First-principles data

trigonal LaYO₃ (No. 156) by GW (G₀W₀@PBE) => theoretical band gap 5.70 eV
orthorhombic In₃Ga₃PAs₅ (No. 25), uniaxial strain ∥ [001]: +1.5% by GGA-PBEsol => volume 25.0 Å³ per atom
rhombohedral InGa₂Al₂As₅ (No. 160) by r2SCAN meta-GGA => mean electron mass 0.07 electron masses
rhombohedral InCu₃O₂ (No. 166) by PET-OMAD-S (machine-learned potential) => lowest optical phonon at the zone centre (negative if imaginary) 76.57 cm⁻¹
tetragonal BaS₂ (No. 139) by PBE+D3 => hole mass (harmonic mean over directions) 1.267 m_e
1T-TaS2 (P-3m1) by r2SCAN+rVV10 => lowest optical phonon at the zone centre (negative if imaginary) 221.0 cm⁻¹
trigonal YScAl₂O₆ (No. 164), (10-10) plane strained biaxially by +1%, remaining dimensions unchanged by GGA-PBE => hole mass (harmonic mean over directions) 1.219 m_e, energy relative to the unstrained cell 2.602 meV/atom, mean in-plane stress, positive in tension 4.015 GPa
hexagonal PdNi (No. 187), (10-10) in-plane biaxial strain of +0.75% by AM05 => volume 12.8 Å³ per atom